r2SCAN run on LiMgPtSb (space group F-43m) finished: mass density = 8.32 g/cm3, cohesive energy per atom = 3.35 eV atom⁻¹, Fermi-level density of states = 0.304 per eV per atom
r2SCAN+rVV10 run on BaMgH4 (space group Cmcm) finished: mass density = 3.45 g/cm3, decomposition energy ΔEd (compound minus competing phases) = 6 meV/atom, cohesive energy per atom = 2.76 eV atom⁻¹
optB86b-vdW run on GeBrCl (space group Pm) finished: mass density = 3.74 g/cm3
vdW-DF3-opt2 run on Cs5Ag3Cl4 (space group P-3m1), non-spin-polarized finished: mass density = 4.14 g/cm3, Fermi-level density of states = 0.132 per eV per atom
r2SCAN run on CsGa7 (space group R-3m) finished: mass density = 5.60 g/cm3, decomposition energy ΔEd (compound minus competing phases) = -45 meV/atom, cohesive energy per atom = 2.73 eV atom⁻¹, Fermi-level density of states = 0.20 per eV per atom
r2SCAN run on SrAuAl (space group Pnma) finished: mass density = 7.31 g/cm3, decomposition energy ΔEd (compound minus competing phases) = 26 meV/atom, cohesive energy per atom = 3.59 eV atom⁻¹, Fermi-level density of states = 0.35 per eV per atom
r2SCAN+rVV10 run on β-bismuth monoiodide finished: mass density = 6.85 g/cm3, decomposition energy ΔEd (compound minus competing phases) = 12 meV/atom, cohesive energy per atom = 2.30 eV atom⁻¹
r2SCAN+rVV10 run on Cs2AgGaF6 (space group R-3m) finished: mass density = 5.28 g/cm3, decomposition energy ΔEd (compound minus competing phases) = 15 meV/atom, cohesive energy per atom = 4.04 eV atom⁻¹